DFT results

With DFT (r2SCAN), we obtain for near-interfacial V_O defect with one N atom added, a-HfO$_2$ on a-In$_3$GaZn$_2$O$_8$ (at a depth of 0.1 Å in amorphous HfO$_2$ from interface 1) (remark: one site in one model; a lower state of another sort isn't counted; a lower structure may be missing; includes a wider rearrangement of the stack; not checked against measurements) a binding energy (positive if bound) relative to a free N atom (Fermi level at the VBM of amorphous In3GaZn2O8) of 3.77 eV.